Calculated properties

| Compound | Symmetry | Functional | Modulus of rigidity [GPa] | E [GPa] |
|---|---|---|---|---|
| Sr2B5O9(OH)·H2O | #1 | r²SCAN | 45 | 112 |